First-principles data

formula  symmetry  system  theory  remark  result
Si–O bond scission in Si(CH3)3–OSiH3 (low-k SiCOH cluster model) by H3PO4 together with H3O⁺ in water  -  1 M pre-complexed etchant, +3 explicit H2O, direct reaction, no adduct formed  PBE0-D3(BJ)/SMD//B3LYP-D4  this method missed its lab check; the change with temperature is unreliable  log10 k (Eyring, per bond, k in s⁻¹, 80 °C, 1 M preassociated etchant) -1.8; log10 k (Eyring, per bond, k in s⁻¹, 160 °C, 1 M preassociated etchant) -0.8
rutile SnO2  P42/mnm  Ta on Sn's site next to Zn on Sn's site, charge -1  r2SCAN  -  Sn Bader charge (mean of 2 atoms, 4.5 Å from defect centre) 2.57 e; Bader charge on a single Sn atom at 4.7 Å from the defect centre 2.58 e; Bader charge on a single Sn atom at 4.9 Å from the defect centre 2.58 e
copper atom replacing molybdenum in a free-standing 2H-MoS2 monolayer  -  -  rev-vdW-DF2  not checked against measurements  ΔE_f(q = 0) with μ_Cu from fcc Cu and μ_Mo from bcc Mo 6.11 eV
α-cristobalite SiO2(101) with single silanols (one OH per surface Si) at 4.9 per nm²  -  reaction O-MoCl4* + GeH4 → O-MoHCl3* + GeH3Cl (ligand swap with a co-reactant; following O-H* + MoCl5 → O-MoCl4* + HCl; the grafted Mo is bonded to one O of the surface), A = 1.63 nm² per surface cell  r2SCAN+rVV10  -  R(Mo-H) in the transition-state geometry, new bond 1.77 Å; R(Ge-Cl) in the transition-state geometry, new bond 2.54 Å; d(H–Ge) at the TS (bond cleaved) 1.76 Å; d(Mo–Cl) at the TS (bond cleaved) 2.55 Å; lower bound on the TS imaginary frequency 168 cm⁻¹